HSE06 on r²SCAN geometries run on amorphous InGaZnO4, Ga atom (bonded to 4 O; 2.72 Å from the defect) at an O vacancy (charge +2; the missing O was bonded to 1 In and 2 Zn; nearest metals Zn at 2.0 Å, In at 2.2 Å, Zn at 2.4 Å, Ga at 2.7 Å and Ga at 2.7 Å) (remark: such values missed their lab check; a learned potential made the glass; the sign means little, as η is near 1) finished: ⁷¹Ga quadrupole coupling constant (C_Q) = 15.5 MHz
rev-vdW-DF2 run on bilayer with ZrS₂ below and PtSSe above, AbC CaB stacking, PtSSe layered S-Pt-Se from the bottom, stacking written from the bottom layer up, anion sites capitalized, lattice mismatch fully accommodated by strain (remark: not checked against measurements) finished: electrostatic potential of the top vacuum region relative to the bottom one = 827.8 mV
rev-vdW-DF2 run on bare (0001)-oriented cobalt surface, ordered monolayer of the thiol C12H26S (R-SH → RS* + ½ H2, R = dodecyl), coverage 5.44 molecules nm⁻², 2 per surface cell finished: tail gauche bond count = 0 per cell, ⟨N_bonds⟩ (molecule–surface) = 3 per molecule, bond length ⟨r(S_mol–Co_surf)⟩ = 2.34 Å
PBEsol run on bare Ru(0001), band of the skeletal bend at C bonded to O and Ru (mixed with the skeletal bend at Ru bonded to C and 9 Ru; 2 modes per cell) at the reacting site after the step Ni(CO)4 → Ni(CO)3* + CO*, 1.0 nm² cell (remark: such values missed their lab check in r2SCAN+rVV10; the product may have lower forms) finished: intensity-weighted centroid of the harmonic frequencies = 418 cm-1
rev-vdW-DF2//r²SCAN+rVV10 run on amorphous Si3N4 with 4.3 F and 4.3 NH per nm², etch step (*N)2(*NH)SiF + HCl(g) → (*N)(*NH)SiClF + *NH (HCl breaking the Si-N back bond (to *N)), at the Si that starts bonded to F at 1.59, N at 1.69, N at 1.80 and N at 1.84 Å, whose 1.80 Å bond breaks, 1.16 nm² cell (remark: not checked against measurements; one patch of a glass that a learned potential made; one site of one small amorphous model; the surface is metastable, as it has a lower form) finished: E_ads of the reactant (negative if bound) = -0.39 eV, relative energy of the product at the best site found (separated reactants as zero) = -1.40 eV
HSE06-D3(BJ)//r²SCAN+rVV10 with a ωB97M-V cluster correction run on α-cristobalite SiO2(101) with 4.9 single silanols per nm², reaction O-H* + SnMe(NMe2)3 → O-SnMe(NMe2)2* + HNMe2 (first ligand exchange), 1.63 nm² cell (remark: r2SCAN+rVV10 missed its lab check on barriers; a barrierless path may exist) finished: activation energy Ea measured from the adsorbed state = 0.21 eV, TS energy relative to isolated reactants = -1.22 eV, reverse activation barrier Ea,r with respect to the adsorbed products = 0.74 eV, overall energy barrier including desorption (largest rise from any state to a subsequent one) = 0.49 eV
optB88-vdW//rev-vdW-DF2 run on reaction Al(CH3)2Cl* → Al(CH3)Cl* + CH3* on Al-terminated γ-TiAl(110) precovered with 17.5 Al per nm², periodic surface cell of 1.37 square nanometres (remark: the same calculation in rev-vdW-DF2 missed its lab check on clean surfaces' barriers; an adsorbed state may be short-lived; the barrier may be too high, as the path starts above the reactants' lowest state) finished: activation energy (Ea) relative to the adsorbed reactant state = 0.60 eV
ωB97M-V/SMD//B3LYP-D4 run on Ge–Si oxidation by H₂SO₅(aq) in SiGe modeled as the GeH(SiH₃)₂-SiH₃ cluster, 3 extra waters included explicitly, relative to the preassociated etchant at 1 M, single-step oxidation path (remark: this method missed its lab check) finished: ΔE_elec of the reactant complex vs. separated reactants = -19.4 kJ/mol, ΔE_elec of the product complex vs. separated reactants = -472.9 kJ/mol
r²SCAN+rVV10 run on bilayer of BiTeBr (Te-Bi-Br from the bottom) on BiTeBr (Br-Bi-Te from the bottom) in AcB AcB stacking, stacking written from the bottom layer up, anion sites capitalized (remark: not checked against measurements) finished: energy of the valence band top at the Gamma point measured from the vacuum level above = -6.309 eV, layer-projected weight of the valence band maximum (VBM) on layer 1 from the bottom = 50 %, layer-projected weight of the valence band maximum (VBM) on layer 2 from the bottom = 50 %, EC(Γ) − E_vac,top = -4.852 eV, share of the CBM partial charge density in layer 1 from the bottom = 50 %, share of the CBM partial charge density in layer 2 from the bottom = 50 %
binary-encounter-Bethe (BEB) theory on G0W0 levels//ωB97X-D3(BJ) run on gaseous TiCl(NH2), name: amidochlorotitanium (remark: not checked against measurements) finished: total ionisation cross section σ_ion for 8 eV electrons = 0.0516 Å², total ionisation cross section σ_ion for 10 eV electrons = 0.307 Å², total ionisation cross section σ_ion for 12 eV electrons = 0.978 Å², total ionisation cross section σ_ion for 15 eV electrons = 2.69 Å², total ionisation cross section σ_ion for 20 eV electrons = 5.18 Å², total ionisation cross section σ_ion for 30 eV electrons = 8.25 Å²
r²SCAN on r²SCAN+rVV10 geometries run on bare wurtzite ZnO(10-10), surface Zn atom (bonded to 3 O, and to I of the adsorbate; 0.1 Å below the adsorbate-free surface's top heavy atom; one of 2 alike) beside reacted SiH2I2 (split into H2ISi (on O and Zn) and I (on Zn)), coverage 0.75 per nm² (remark: other products may be lower) finished: ground-state QTAIM charge of Zn = 1.20 e, Bader charge on Zn in the core-hole state, including the charge of the hole = 1.74 e, spread of the Zn 2p3/2 initial-state shifts across like atoms (highest minus lowest) = 0.08 eV
HSE06 run on bixbyite In₂O₃, mercury atom occupying an indium lattice site (Hg_In), In sublattice position coordinated by 6 O atoms, mean separation 2.19 Å, total spin magnetization 0 μB (charge state +1), 1 μB (charge state 0) (remark: the host also self-traps holes; such barriers missed their lab check, and real ones can be far lower) finished: ΔEb for hole capture, q = 0 (classical, from potential energy curves along the configuration coordinate) = 0.00 eV, nonradiative hole capture barrier in the Marcus approximation, charge state 0 before capture = 0.00 eV
LAK on r²SCAN geometries run on amorphous Ga-Zn oxide (Ga:Zn = 5:1), Ga atom (bonded to 4 O; 3.52 Å from the defect) at an O vacancy (charge 0; the missing O was bonded to 3 Ga; nearest metals Ga at 1.5 Å, Ga at 1.5 Å, Ga at 2.4 Å, Ga at 2.9 Å and Ga at 3.3 Å) (remark: such values missed their lab check; a learned potential made the glass) finished: ⁷¹Ga quadrupole coupling constant (C_Q) = -12.5 MHz
HSE06 on r²SCAN geometries run on Si [Fd3̄m, No. 227], Li interstitial at the Lomer dislocation, Burgers vector 1/2⟨110⟩, line along ⟨110⟩, glide plane (001), core structure: 5/7 ring, one defect per 15.4 Å of line (remark: the same calculation in r2SCAN missed its lab check; the crystal between the cell's cores is strongly sheared) finished: binding energy to the dislocation in charge state +1 (positive = attractive) = 0.37 eV
r²SCAN run on NbN [P6̄m2, No. 187], vacancy-mediated gold diffusion, replacing nitrogen, with a nitrogen-site vacancy as its partner (remark: not checked against measurements; activation energies built on it missed their lab check) finished: barrier to migration parallel to the (001) plane = 3.60 eV, upper bound on the 3D migration barrier = 4.29 eV, peak energy of the highest impurity–vacancy exchange step, measured from the most strongly bound impurity–vacancy pair = 1.34 eV
HSE06 on r²SCAN geometries run on InAlP2 (P-4m2) with C on 3.12% of the P sites (6.8×10²⁰ cm⁻³), ordered alloy, periodic array of neutral dopants, at the undoped r2SCAN lattice, no spin-orbit coupling (remark: not checked against measurements) finished: Fermi level depth below the valence band maximum (undoped host, rigid-band approximation, same hole concentration) = 0.219 eV, rigid-band DOS at EF of the host at the same p-type carrier concentration = 6.5e+21 per eV per cm³